Simulation summary

BaCoO2 [P3_121], neutral point defect Va_Co, 36-atom cell by vdW-DF-C09 -> calculated HOMO-LUMO energy gap ΔE_HL 0.000 eV
LuFe4B [P6/mmm] by DFT-r2SCAN -> density of electronic states g(E) within roughly 0.4 eV on either side of the Fermi level 0.480 states/eV per atom, spin polarisation in the vicinity of the Fermi level -29.58 %, maximum spin magnetic moment on a single atom 2.765 μ_B
Hf4Co7Ge6 [Im-3m], point defect Zr_Hf, 1 in 8 by TM (remark: doubtful: it includes the strain energy of another functional's geometry) -> substitution energy E_sub -0.07 eV
CdGa4Bi4S [R3m], (010) surface, 4.4 Å film by PET-OMAD-S (machine-learned potential) -> E_surf 0.31 J m-2
Sn3PtS8 [R-3m] by HSE06+D3 -> unit cell dimension a 7.222 angstrom, cell length c 18.13 angstrom, D_calc 4.914 g cm⁻³, average nearest-neighbor distance 2.454 angstrom, average interlayer spacing 6.043 angstrom
Zr2Ni2In [Cmmm], (110) surface, 7.5 Å film by DFT (LDA) (remark: doubtful: it includes the strain energy of another functional's geometry) -> E_surf 2.15 J m-2
Ba2Ag [I4/mmm], (110) surface, 11.5 Å film by N12 -> WF 2.08 eV
La6CSb2 [Fm-3m], (111) surface, 17.3 Å film by r²SCAN-L -> WF 2.83 eV
RaCoO6At [P312], neutral point defect At_i, 27-atom cell, from the pure elements by DFT-r2SCAN -> formation energy E_f 3.71 eV
Sc2ZrO [Cmmm], (100) surface, 4.8 Å film by DFT-r2SCAN -> average nearest-neighbor distance 2.241 angstrom, slab thickness between the outermost nuclei 2.794 angstrom, minimum interatomic distance 2.189 angstrom
LaRuSi2 [P2_1/m] by mBEEF -> density of electronic states g(E) within roughly 0.4 eV on either side of the Fermi level 0.394 states/eV per atom
Zr2PdAl3 [P6_3/mmc] by DFT-HSE06 -> density of electronic states g(E) within roughly 0.4 eV on either side of the Fermi level 0.681 states/eV per atom
Au3Ag2 [P4/m], neutral point defect Va_Au (next to 4 Ag and 8 Au), 30-atom cell, Au-rich by DFT-HSE06 (remark: doubtful: it includes the strain energy of another functional's geometry) -> formation energy E_f 0.71 eV
SrYSb [I4/mmm] by PET-MAD-S 1.6 (machine-learned potential) -> modulus of rigidity (Hill average) 25.64 GPa, isotropic Young's modulus in the Voigt–Reuss–Hill (VRH) scheme 63.44 GPa, elastic tensor component C11 66.37 GPa, elastic tensor component C12 23.96 GPa, elastic tensor component C13 23.99 GPa, elastic tensor component C33 88.13 GPa
Ra2LuSbO6 [Fm-3m], point defect K_Ra, 1 in 8 by DFT-r2SCAN -> unit cell dimension a 8.439 angstrom, average distance from the dopant site to its 12 nearest neighbors 3.014 angstrom, ΔV_atom/V_atom -0.607 %
IrCu8 [I4/mmm], neutral point defect C_i, 27-atom cell by DFT-r2SCAN -> density of electronic states g(E) within roughly 0.4 eV on either side of the Fermi level 0.290 states/eV per atom
La10Co2InSn [I4/mmm] by DFT-PBEsol (remark: doubtful: the cell and its end members may not have kept one structure) -> mixing enthalpy with respect to P4/mmm La5CoSn and P4/mmm La5CoIn -0.962 meV atom⁻¹
Sr4Bi2O [I4mm] by DFT-HSE06 -> calculated minimum direct energy gap 1.638 eV
Zn2Cd2SSeTe2 [P-4] by MACE-MPA-0+D3(BJ) (machine-learned potential) -> volume 27.4 Å³ per atom
YSc6InN8 [R3m], neutral point defect Va_Sc (site 4 of 6), 48-atom cell, from the pure elements by DFT-r2SCAN -> formation energy E_f 10.30 eV
HfPdCuGa [F-43m], (110) surface, 4.4 Å film by DFT-r2SCAN -> E_surf 1.61 J m-2
Fe2Sb3 [R-3c], (10-11) surface, 5.2 Å film by AM05 -> density of electronic states g(E) within roughly 0.2 eV on either side of the Fermi level 0.937 states/eV per atom, spin polarisation in the vicinity of the Fermi level -41.46 %, maximum spin magnetic moment on a single atom 2.319 μ_B
PuOBr [P4/nmm], (100) surface, 10.1 Å film by HSEsol (remark: doubtful: it includes the strain energy of another functional's geometry) -> E_surf 0.62 J m-2
Sc3SiSe2 [C2/c] by r²SCAN+SOC -> density of electronic states g(E) within roughly 0.4 eV on either side of the Fermi level 0.333 states/eV per atom
MgCdSn2O6 [R3] by DFT-HSE06 -> heat of formation -1.82 eV per atom
CsPtF6 [R-3m], (11-20) surface, 8.0 Å film by DFT-HSE06 -> calculated electronic band gap 0.00 eV
Zr2N [P-3m1] by r²SCAN+SOC -> density of electronic states g(E) within roughly 0.4 eV on either side of the Fermi level 0.729 states/eV per atom
Cr [Pm-3n] by LAK -> density of electronic states g(E) within roughly 0.4 eV on either side of the Fermi level 0.646 states/eV per atom
TaIr4Al5 [P4/mmm], point defect Hf_Ta, 1 in 4 by DFT-PBEsol -> density of electronic states g(E) within roughly 0.4 eV on either side of the Fermi level 0.257 states/eV per atom
La8AgSn2 [C2/m], (100) surface, 9.4 Å film by r²SCAN+rVV10 -> E_surf 1.04 J m-2
MgZnGa2Al2O8 [Imm2] by r²SCAN+rVV10 (remark: doubtful: it includes the strain energy of another functional's geometry) -> mixing enthalpy with respect to Imma MgGaAlO4 and Imma ZnGaAlO4 -1.283 meV atom⁻¹
Ta5Rh4Pd [P4/mmm], (101) surface, 11.2 Å film by DFT-PBEsol -> WF 4.22 eV